Within PET-OMat-S+D3(BJ) (machine-learned potential), ordered In0.5Ga0.5Se (space group #156) (remark: without LO-TO splitting) is found to have a highest zone-center phonon of 261 cm⁻¹. Within HSE03, PdNi2AgCu2 (space group #65) is found to have a theoretical band gap of 0.00 eV.